DFT results

Crystal & Symmetry & Case & Theory & Formation energy [eV per atom] \\
\hline
BiMoO4(IO3) & P3 & - & vdW-DF-cx & -1.23 \\
orthorhombic Li$_{18}$Cu$_5$Cl$_{15}$ & Amm2 & - & optB86b-vdW & -1.57 \\
rhombohedral LiCdF$_3$ & R3c & - & r2SCAN & -2.72 \\
monoclinic NH$_4$OF$_5$ & C2 & - & optB86b-vdW & -1.32 \\
rhombohedral ScInCl$_6$ & R3 & - & r²SCAN+rVV10 & -1.97 \\
Hf2Se & P63/mmc & - & r²SCAN+D4 & -0.94 \\
orthorhombic BaIF & Pnma & - & r2SCAN & -3.16 \\
cubic LiTi$_3$O$_3$ & Pm$\bar{3}$m & nonmagnetic calculation & r2SCAN & -2.50 \\